Calculated properties

## hexagonal FeGa2Si (P6_3/mmc), (0001) in-plane biaxial strain of -3.6%, no out-of-plane cell relaxation
PET-OMat-S (machine-learned potential) results
remark: without LO-TO splitting
highest zone-center phonon frequency: 443 cm-1

## AgCu2Bi (Pmmn)
PBEsol results
calculated band gap: 0.00 eV